single Ru impurity atom in glassy SiO2 with 1 OH group to 6 Si, charge -1, mean over cells' lowest sites by r²SCAN (remark: the glass is a bond-switching model) → Bader charge of Ru 0.23 e, net spin moment 1 μB